DFT results

HSE03 run on Ga3InSb4 in No. 121, I-42m order (remark: doubtful: it includes the strain energy of another functional's geometry) finished: energy relative to the P-4m2 order = -1.902 meV/atom
PET-OMAD-S (machine-learned potential) run on PbSiGe2 in No. 115, P222 order finished: energy relative to the P-4m2 order = -0.154 meV/atom
PW91 run on InScN2 in R3m (remark: doubtful: it includes the strain energy of another functional's geometry) finished: energy relative to the P-4m2 order = -2.450 meV/atom
optB88-vdW run on AlGaSb2 in No. 46 (remark: doubtful: it includes the strain energy of another functional's geometry) finished: energy relative to the P-4m2 order = -0.670 meV/atom
DFT-PBEsol run on HfZr3O8 in No. 121 finished: energy relative to the P-4m2 order = -0.143 meV/atom
WC run on Mg2SSe in F-43m (remark: doubtful: it includes the strain energy of another functional's geometry) finished: energy relative to the P-4m2 order = 1.908 meV/atom
GFN1-xTB (tight binding) run on CuPt-ordered AlInP2 finished: energy relative to the P-4m2 order = -0.515 meV/atom
revPBE run on AlGaP2 in F-43m (remark: doubtful: it includes the strain energy of another functional's geometry) finished: energy relative to the P-4m2 order = -0.654 meV/atom
r²SCAN+rVV10+SOC run on Pb2Cs2Cl3Br3 in No. 47 (remark: doubtful: it includes the strain energy of another functional's geometry) finished: energy relative to the P-4m2 order = -6.570 meV/atom
DFT (LDA) run on ZnCdS2 in No. 216 finished: energy relative to the P-4m2 order = 13.93 meV/atom
DFT-PBEsol run on Hg4S3Te in No. 115, Pmm2 order finished: energy relative to the P-4m2 order = 0.000 meV/atom
MACE-MPA-0 (machine-learned potential) run on ZnMgO2 in No. 160 finished: energy relative to the P-4m2 order = 2.722 meV/atom